compound & space group & case & theory & remark & result \\
\hline
amorphous indium-gallium oxide (1:1 In:Ga) & - & O atom (bonded to 4 In; to 3 In without the defect; 3.02 Å from the defect) at an O vacancy holding one H (charge -1; as H on metal; the missing O was bonded to 3 In and 1 Ga; nearest metals Ga at 1.7 Å, In at 1.8 Å, In at 2.5 Å, Ga at 3.6 Å and Ga at 3.7 Å) & r2SCAN meta-GGA & such values missed their lab check; a learned potential made the glass; metals trap two of the electrons, and in HSE06 such forms are almost never as stable as charge +1 & NQCC C_Q for ¹⁷O -3.29 MHz; quadrupolar asymmetry parameter ηQ 0.49 \\
a-SiC:H with 42 at.% H (modeled as Si40C44H60) & - & reaction Si-H + HF → Si-F + H2 of one molecule with one Si-H bond, one 1.49 Å bond chosen for a low-energy saddle point, first shell of the attacked Si: H at 1.49 Å and C at 1.85, 1.93 and 1.97 Å, first shell of the leaving H: 1 Si & r2SCAN+rVV10 & this method missed its lab check on reaction energies; the glass is a bond-switching model & ΔGr (byproduct removed to the gas phase, T = 25 °C, pi = 1 bar for every gas) -1.46 eV; ΔGr (byproduct removed to the gas phase, T = 400 °C, pi = 1 bar for every gas) -1.39 eV; ΔGr (byproduct removed to the gas phase, T = 900 °C, pi = 1 bar for every gas) -1.31 eV \\
gaseous Ru(O2CH) & - & name: (formato)ruthenium & ωB97X-D3(BJ) & - & zero-point energy EZP 0.627 eV; min. harmonic vib. freq. 187 cm⁻¹; highest harmonic vibrational frequency 3055 cm⁻¹ \\
wurtzite gallium mononitride & - & substitutional Pt impurity at the Ga site (PtGa), total spin moment of 2 μB in the -1 charge state and 1 μB in the -2 charge state & r2SCAN meta-GGA & the carrier changes its orbital on the way; one charge would lose its carrier to a band; such barriers missed their lab check, and real ones can be far lower & classical electron capture barrier at charge -1 from the configuration coordinate diagram 0.30 eV; Marcus electron-capture barrier, q = -1 0.28 eV; Marcus activation energy for hole capture by the defect in charge state -2 1.16 eV \\
product complex (PC) for the ligand exchange SiH2Cl2(g) + Al(CH3)3(g) → SiHCl2CH3(g) + AlH(CH3)2(g) & - & calculated as a singlet & PBE0-D3(BJ)//ωB97X-D3(BJ) & not checked against measurements & ΔH_298 with respect to the isolated reactants -51.2 kJ/mol \\
wurtzite Al0.67Sc0.33N with Si on 4.17% of the cation sites and C on 4.17% of the anion sites & - & stress-free, one quasi-random Al30Sc16Si2C2N46 cell, single domain & HSE06 hybrid DFT & the same calculation in r2SCAN+rVV10 missed its lab check & 33 component of the piezoelectric strain tensor d 20.1 pm/V; 31 component of the piezoelectric strain tensor d -7.1 pm/V; 15 component of the piezoelectric strain tensor d -2.1 pm/V; substrate-clamped piezoelectric response d33,f along c 11.51 pm/V \\
baddeleyite (zirconium(IV) oxide) & - & substitutional Re impurity at the Zr site (ReZr), total magnetic moment 2 μB for q = -1 and 1 μB for q = -2, metastable configuration at q = -2 & HSE06 hybrid DFT & one charge is never the lowest (negative U); such values missed their lab check & energy released on relaxing charge state -1 from the equilibrium geometry of charge state -2 to its own 1.51 eV; Huang–Rhys factor S for relaxation in charge state -1 from the geometry of charge state -2 54; energy of the effective phonon mode at charge -1, 1D configuration coordinate for the -1/-2 transition 24 meV; energy of the effective phonon mode at charge -2, 1D configuration coordinate for the -1/-2 transition 19 meV \\
a-InGaZnO (In:Ga:Zn = 4:1:1) & - & O atom (bonded to 3 In and 1 Zn at 2.10 to 2.34 Å), non-defective cell, melt-quench realization 4 & HSE06 on r2SCAN geometries & such values missed their lab check; a learned potential made the glass & NQCC C_Q for ¹⁷O -4.51 MHz \\
a-InGaZnO (In:Ga:Zn = 1:1:2) & - & Ga atom (bonded to 4 O; 3.99 Å from the defect) at interstitial H (charge -1; as H on metal; nearest metals Zn at 1.6 Å, Zn at 1.9 Å, Zn at 2.6 Å, Ga at 2.8 Å and Zn at 3.2 Å) & LAK on r2SCAN geometries & such values missed their lab check; a learned potential made the glass; usually not the lowest form at this charge; the sign means little, as η is near 1 & ⁷¹Ga quadrupole coupling C_Q (eQV_zz/h) 10.8 MHz \\
Cu at the (11-22)[1-100] symmetric tilt grain boundary in hcp Ru & - & substituting for Ru, 4.23 solute atoms per nm² & r2SCAN + Landauer transport & this method missed its lab check on pure metals' clean boundaries; may not be converged & excess specific resistance relative to the clean boundary 0.195 fΩ m²; specific resistance (resistance × area) 0.587 fΩ m²; mean reflection coefficient for electrons 49.6 %; G/A (Landauer) 0.8449 ×10¹⁵ S/m² \\
C2H5OH(ads) on clean Ti(0001) & - & intact molecule, surface coverage 0.84 nm^-2 & vdW-DF2 & at best metastable, as a reacted form is lower in r2SCAN+rVV10 & shortest bond length between an O atom of the adsorbate and an Ti atom of the surface 2.37 Å \\
CsCl-type NiAl Σ3 (552)/(112)[1-10] asymmetric tilt grain boundary & - & - & RPBE & not checked against measurements; a lower structure may exist & EGB 0.688 J/m2 \\
low-cristobalite SiO2(101) with 4.9 single silanol groups per square nanometre & - & reaction O-Hf(MeCp)2(OMe)* + NH3 → O-Hf(MeCp)2(NH2)* + MeOH (co-reactant's ligand exchange; following O-H* + Hf(MeCp)2Me(OMe) → O-Hf(MeCp)2(OMe)* + CH4; the grafted Hf is bonded to one O of the surface), 1.63 nm² supercell & ωB97M-V//r2SCAN+rVV10 & not checked against measurements & adsorption energy before reaction (negative if bound) -0.44 eV; net reaction energy including product desorption, from separated reactants to separated products 0.81 eV; reaction energy from separated reactants to separated products, best site found 0.71 eV; energy of the adsorbed products relative to the separated reactants, before desorption 0.22 eV; energy required to desorb the gaseous product 0.59 eV \\
the gas-phase dissociative ionization e⁻ + Sn(NMe2)3 → Sn(NMe2)2 + NMe2⁺ + 2 e⁻ & - & - & PBE0-D3(BJ)//ωB97X-D3(BJ) & not checked against measurements; a ground state's spin is unsure; the ion is taken intact, though it has a lower isomer & reaction threshold energy from thermochemistry at 0 K 9.49 eV \\
gas-phase reaction AgCl(PEt3) → AgCl + PEt3 & - & - & ωB97M-V//PBE0-D3(BJ) & not checked against measurements & enthalpy of bond dissociation at 298 K 179.3 kJ/mol; ΔrG (298 K, 1 bar) 133 kJ/mol; ΔrG (500 K, 1 bar) 99 kJ/mol; ΔrG (700 K, 1 bar) 65 kJ/mol \\
V_O–H complex near the a-SiO2/a-InGaZnO4 interface & - & 6.3 Å into the a-InGaZnO4 from interface 2 & r2SCAN meta-GGA & one site in one model; the passivant doesn't stay bonded at the defect; this method missed its lab check & r(O-H) at charge +3 0.968 Å; oxygen–hydrogen harmonic stretching wavenumber, charge state +3 3700 cm⁻¹; anharmonic ν̃(O–H) stretch, charge state +3 3516 cm⁻¹; harmonic O-D stretching-mode wavenumber in the +3 charge state 2694 cm⁻¹; anharmonic O-D stretch wavenumber at charge state +3 2596 cm⁻¹ \\
interstitially incorporated Sn in amorphous InGaZnO4 & - & q = +4, EF = Eg/2 above the VBM, average of the lowest-energy sites of all cells & DD-PBE0 on r2SCAN geometries & not checked against measurements; a learned potential made the glass & solution energy relative to an isolated Sn atom -7.41 eV \\
initially bare InP(110), after adsorbing 4.1 HF per nm² & - & 1.47 nm² cell & r2SCAN+rVV10 & a rebuilt layer, which a real surface needn't reach; this method missed its lab check on level shifts & modification-induced vacuum level shift, measured against the potential deep inside the slab 0.14 eV \\
beta-Ga2O3 & C2/m & Zn migration by the vacancy mechanism, path: the lowest for long-range travel along one line, on Ga's site, paired with a vacancy of Ga, charge -4 & r2SCAN meta-GGA & the pair may not be bound; a rival form or path lies close; not checked against measurements & migration volume (positive if pressure raises the barrier) 1.3 Å3; slope of migration energy vs. tensile biaxial strain in the (001) plane 42 meV/%; strain derivative of the migration barrier for uniaxial stress along [100] (tensile strain positive) 100 meV/% \\
amorphous InGaZnO4 with a low mass density of 5.24 g cm⁻³ & - & 96 O atoms, non-defective cell, melt-quench realization 3 & HSE06 on r2SCAN geometries & such values missed their lab check; a learned potential made the glass & site-averaged absolute value of C_Q for ¹⁷O (all O sites) 4.20 MHz; mean absolute ¹⁷O C_Q of the 63 OM3 sites (M = metal) 4.91 MHz; mean absolute ¹⁷O C_Q of the 32 OM4 sites (M = metal) 2.77 MHz \\
a-InGaZnO (In:Ga:Zn = 3:1:2) & - & Ga atom (bonded to 4 O at 1.81 to 1.90 Å), non-defective cell, melt-quench realization 6 & r2SCAN with semicore states & such values missed their lab check; a learned potential made the glass & ⁷¹Ga quadrupole coupling C_Q (eQV_zz/h) -18.0 MHz \\
dissociative electron capture by gaseous BFI2 to give BI2⁻ and atomic fluorine & - & - & PBE0-D3(BJ)//ωB97X-D3(BJ) & not checked against measurements & reaction threshold energy from thermochemistry at 0 K 5.00 eV \\
gas-phase dissociative electron attachment e⁻ + ZnEt2(NHMe2) → ZnEt(NHMe2)⁻ (as loosely held pieces) + C2H5 & - & - & B2GP-PLYP-D3(BJ)//ωB97X-D3(BJ) & not checked against measurements & reaction threshold energy from thermochemistry at 0 K 2.24 eV \\
CoCp(CO)2 adsorbed on Si(100)-(2×1), with one OH and one H on each dimer, and every OH on the same side of the row & - & intact molecule, surface coverage 0.85 nm^-2 & RPBE-D3//r2SCAN+rVV10 & not checked against measurements & adsorption energy, negative when adsorption is favourable -0.56 eV \\
amorphous In-Ga-Zn oxide (In:Ga:Zn = 5:1:3) & - & O atom (bonded to 2 In and 3 Zn; 2.93 Å from the defect) at an O vacancy holding two H (charge +2; as one H on metal and a hydroxyl; the missing O was bonded to 3 In and 1 Zn; nearest metals In at 2.0 Å, In at 2.5 Å, In at 2.6 Å, Zn at 2.6 Å and In at 3.6 Å) & LAK on r2SCAN geometries & such values missed their lab check; a learned potential made the glass & NQCC C_Q for ¹⁷O -1.27 MHz \\
Zr2Zn & I4/mmm & r2SCAN-relaxed structure & r2SCAN+SOC + Boltzmann transport with a constant mean free path & not checked against measurements; the lattice has imaginary phonons at 295 K in one or more functionals & transverse orbital magnetoresistance ratio averaged over three axes for field times mean free path of 100 T nm 0.87 %; transverse orbital magnetoresistance ratio averaged over three axes for field times mean free path of 1000 T nm 38 %; ordinary (orbital) longitudinal magnetoresistance averaged over three axes at a field–mean-free-path product of 100 T nm 0.38 %; ordinary (orbital) longitudinal magnetoresistance averaged over three axes at a field–mean-free-path product of 1000 T nm 17 % \\
tetragonal (P42/nmc) ZrO2 with La on 12.5% of the cation sites, Ge on 6.25% of the cation sites and compensating vacancies on 3.12% of the O sites & - & stress-free, one quasi-random Zr26La4Ge2O62 cell & r2SCAN+rVV10 & not checked against measurements; the tetragonal cell is distorted, and is tetragonal only on average & shortest edge length of the pseudo-cubic unit cell 5.144 Å; intermediate pseudocubic lattice parameter 5.191 Å; longest pseudocubic lattice parameter 5.195 Å \\
AlN(0001) with every outermost Al atom capped, 75% by NH2 and 25% by NH3 & - & reaction Ru(cymene)(chd) → Ru(cymene)* + chd (Ru(cymene)(chd) = (1,3-cyclohexadiene)(p-cymene)ruthenium), cell footprint 1.00 nm², gas pressure set to 10 Pa & transition-state theory on optB88-vdW//r2SCAN+rVV10 & r2SCAN+rVV10 missed its lab check on sticking probabilities; a lower path may exist; an upper limit; crowded by its periodic images; from a constrained structure, not a true saddle; the polar slab has an unscreened field; with estimated vibrations & activation energy for reaction out of the adsorbed state from the Arrhenius equation at 250 °C 2.71 eV; log10 of the first-order rate constant for reaction of the adsorbed species, in s⁻¹, at 250 °C -14.2 \\
the gas-phase dissociation SeH(iPr)⁻ (in loosely held pieces) → Se(iPr)⁻ + H & - & - & ωB97M-V//ωB97X-D3(BJ) & not checked against measurements; the ion is at best metastable & reaction energy for dissociation at 0 K 1.12 eV \\
gaseous cyclohexanone & - & - & ωB97M-V without VV10//ωB97X-D3(BJ) & - & permanent electric dipole moment 3.39 D; average static electronic dipole polarizability 10.9 Å3 \\
α-aluminium trifluoride & - & Cu in an interstitial position (Cu_i) & r2SCAN meta-GGA & - & nearest-neighbor Cu-F distance (charge state +2) 1.94 Å; nearest-neighbor Cu-F distance (charge state 0) 2.24 Å; nearest-neighbor Cu-F distance (charge state -1) 2.28 Å \\
fluorinated α-Al2O3(0001), with 15.3 bridging F per nm² & - & etch step *AlF3 + *O + HF(g) + HF(g) → *AlF3-F + *O-H + HF(g) (HF splitting its H-F bond over AlF3 and O, with a second HF as the proton's relay), 1.37 nm² supercell & HSE06-D3(BJ)//r2SCAN+rVV10 & not checked against measurements; a surface atom is also pulled from its site & reaction energy ΔE = E(separated products) − E(separated reactants) 0.43 eV; ΔE from separated reactants to adsorbed products, prior to desorption 0.19 eV; E_des(product) 0.24 eV \\